Calculated properties

| crystal | symmetry | case | method | remark | result |
|---|---|---|---|---|---|
| cubic CoNiCuGa | No. 216 | - | DFT (PBE) | - | electronic density of states near the Fermi level (within about 0.2 eV) 1.198 states/eV per atom; average Fermi velocity 2.341 10⁵ m/s; electron spin polarization in an energy window around E$_{F}$ -55.98 %; largest local magnetic moment (spin contribution) 0.775 Bohr magnetons |
| rhombohedral Zn$_{3}$InAlO$_{6}$ | No. 160 | at 2.5 gigapascals | DFT (PBE) | - | calculated direct gap E$_{g}$,dir 0.245 eV |
| RuIr2VO8 | Cmm2 | - | CHGNet 0.3.0 (machine-learned potential) | - | cell volume per atom 11 Å³/atom |
| rhombohedral ScSbSeTe$_{2}$ | No. 160 | - | vdW-DF-cx | doubtful | electronic density of states near the Fermi level (within about 0.2 eV) 0.021 states/eV per atom |